Calculated properties

EAM (force field) run on AuAg3 (space group I4/mmm, No. 139), -2% biaxial strain parallel to (001) (remark: without LO-TO splitting) finished: highest-frequency Γ mode without LO–TO splitting = 172 cm⁻¹
evGW0@r2SCAN run on BeZnSn2Sb3P (space group P1) finished: calculated smallest valence-to-conduction band gap at the same k-point = 0.862 eV
PBEsol run on YLuPSbO8 (space group I-4m2) (remark: doubtful: two programs disagree under PBEsol) finished: birefringence Δn (ne − no) = 0.124
PBEsol run on TaW2S4 (space group C2/m, No. 12) finished: bulk modulus = 147 GPa
optB88-vdW+U run on ZnIn2Se4 (space group P-42m) finished: bulk modulus = 38 GPa
HSE06 run on BaAl2Se4 (space group I422) finished: calculated E_gap = 4.17 eV
r²SCAN run on NbTa2Mo6 (space group P-31m) finished: ΔHf = -0.11 eV per atom
r²SCAN run on RbVTe3 (space group C2221, No. 20) finished: bulk modulus = 19 GPa
HSE06 run on Pt3Si2 (space group R-3m, No. 166) finished: calculated E_gap = 0.00 eV
PET-OMat-S (machine-learned potential) run on Cu2SiSe3 (space group Imm2) finished: volume = 21.3 A^3/atom
PBEsol run on LuTaO4 (space group P2/c, No. 13) finished: softest optical mode frequency at q = 0 (negative if unstable) = 99.45 cm⁻¹
PBEsol run on MoVSi2 (space group P2/m, No. 10), constrained to the TiVSi2 lattice finished: density of states within about 0.2 eV of the Fermi energy = 0.757 states/eV per atom, average vF = 4.900 10⁵ m/s
PBEsol run on SrLaIr4 (space group F-43m) (remark: without LO-TO splitting) finished: highest-frequency Γ mode without LO–TO splitting = 196 cm⁻¹
LDA run on hR24-WB3 (space group R-3m) finished: density of states within about 0.2 eV of the Fermi energy = 0.095 states/eV per atom
HISS run on BaSnN2 (space group P4/nmm, No. 129) (remark: without LO-TO splitting) finished: highest-frequency Γ mode without LO–TO splitting = 681 cm⁻¹
SevenNet-0 (machine-learned potential) run on CuSnAs2 (space group I-42d, No. 122) finished: C44 = 10.42 GPa, maximum zone-centre vibrational frequency of the computational cell = 197.1 cm⁻¹, Voigt-Reuss-Hill Poisson ratio ν_VRH = 0.433
r²SCAN run on GaSb (space group R-3m, No. 166), +2% strain applied along the [0001] axis finished: average strain perpendicular to the loading direction = -0.358 %
PET-OMat-S (machine-learned potential) run on NbNi5 (space group F-43m, No. 216) (remark: without LO-TO splitting) finished: highest-frequency Γ mode without LO–TO splitting = 439 cm⁻¹
PET-OMat-S (machine-learned potential) run on Mg2Cd2S3Se (space group P3m1) finished: arithmetic mean of the Voigt and Reuss shear moduli = 17.47 GPa, Young's modulus (Voigt–Reuss–Hill average) = 47.04 GPa, C11 = 75.57 GPa, C12 = 42.22 GPa, C13 = 35.65 GPa, C33 = 80.67 GPa
PBEsol run on Nb3MoO6 (space group R3, No. 146) finished: volume = 11.1 A^3/atom
r²SCAN run on KNa2POS3 (space group Cm, No. 8) finished: softest optical mode frequency at q = 0 (negative if unstable) = 80.01 cm⁻¹, orientationally averaged electronic relative permittivity εr,∞ = 3.207, polarization-averaged long-wavelength refractive index = 1.791
r2SCAN+rVV10 run on VWS3Se (space group P3m1, No. 156), constrained to the TaWS3Se lattice finished: density of states within about 0.2 eV of the Fermi energy = 0.166 states/eV per atom, spin polarisation in the vicinity of the Fermi level = -50.00 %, largest on-site spin moment = 1.054 μB
HISS+SOC run on In7PAs6 (space group R3m, No. 160), under an applied pressure of 4 GPa finished: calculated smallest valence-to-conduction band gap at the same k-point = 1.135 eV
LDA run on PtSBr2 (space group P21/m, No. 11), (100) in-plane biaxial strain of +2%, no out-of-plane cell relaxation finished: softest optical mode frequency at q = 0 (negative if unstable) = 44.93 cm⁻¹
vdW-DF-cx run on SrCaHf3O8 (space group Cm, No. 8) (remark: doubtful) finished: hole eff. mass (directional harmonic avg.) = 2.369 m0
LDA run on Bi2Ga2AlSb5 (space group R3m, No. 160) (remark: doubtful: it includes the strain energy of another functional's geometry) finished: ΔHf = 0.11 eV per atom
LDA run on MgCdSe2 (space group Pmn21, No. 31) finished: ΔHf = -0.83 eV per atom
optB88-vdW run on Al6N2P2SbAs (space group P1, No. 1) finished: density of states within about 0.4 eV of the Fermi energy = 0.070 states/eV per atom
MACE-MPA-0 (machine-learned potential) run on Cu2ZnSiS2Se2 (space group Fmm2) finished: ΔHf = -0.47 eV per atom
DD-RSH-CAM run on GeS2 (space group I-42d) finished: calculated E_gap = 4.22 eV; vs expt.: GeS2 (phase not stated): band gap = 3.4 eV
HSEsol run on ZrTiTe4 (space group P2/m, No. 10) (remark: doubtful) finished: density of states within about 0.2 eV of the Fermi energy = 0.234 states/eV per atom
r2SCAN+rVV10 run on MnGe2SeTe2 (space group P3m1, No. 156) (remark: not the ground state; without LO-TO splitting) finished: highest-frequency Γ mode without LO–TO splitting = 180 cm⁻¹